Computed values

1. monoclinic Hg2ZnTe3 (space group C2), +1% [100] uniaxial strain, lateral dimensions fixed: r2SCAN+SOC electron effective mass 0.24 m_e
2. trigonal CuZn3O4 (space group P3m1): LDA magnetic moment 0.00 μB/atom